{"compound": "hexagonal Mg6Ga2Ge", "space_group": "No. 189", "method": "r2SCAN", "net magnetization [Bohr magnetons per atom]": 0.00}